Calculated properties

At the GGA-PBE level, Al substituting for Zn in MgZnO2 (P-4m2) (1 in 8) shows a lattice constant a of 3.279 Å, a lattice constant c of 4.560 Å, a mean distance from the doped site to its 4 nearest neighbours of 1.814 Å and a change in volume per atom of 0.079 %.